Calculated properties

compound  space group  system  theory  result
Cs2SrSnI6  P21/c  -  r2SCAN+rVV10  atomic volume 44.6 A^3/atom
GeSbAsSe5  P2_1  -  r2SCAN+rVV10  formation enthalpy -0.23 eV/atom
CrSbO4  Pna2_1  -  r2SCAN+U  K_0 213 GPa
GeO2  Pnma  (0 1 1) facet  r²SCAN  VBM depth below vacuum 8.77 eV